At the ωB97M-V/C-PCM//B3LYP-D4 level, the aqueous cleavage of the Si-C bond of Si(OH)3-CH2SiH3 (a cluster model of SiC or SiCO) by HF2⁻ (2 further explicit waters, etchant at 1 mol/L, an alternative to the lowest path found, dissociative path) (remark: this method missed its lab check) shows an overall free-energy barrier ΔG‡ (25 °C, largest climb from the reactants or any earlier minimum) of 179.5 kJ mol⁻¹.